Simulation summary

bare W(110), one impact of a neutral 25 eV Cl atom, incident along the normal, aimed at a point 0.1 Å from the highest W atom, on a line that passes 0.10 Å from W at the top and 1.48 Å from W 2.1 Å below the top, slab at 0 K, at the moment of the greatest force on the projectile
functional: r²SCAN
remark: not checked against measurements; one trajectory, not a mean
potential energy relative to the slab at rest and the projectile at infinity: 21.59 eV

bare Pt(111) surface, one impact of a neutral 6.8 eV Xe atom, incident at 45° from the normal, on a line that passes 1.84 Å from Pt at the top and 1.91 Å from Pt at the top, slab at 0 K, at the moment of the greatest force on the projectile
functional: PBEsol on r²SCAN geometries
remark: not checked against measurements; one trajectory, not a mean
potential energy relative to the slab at rest and the projectile at infinity: 1.57 eV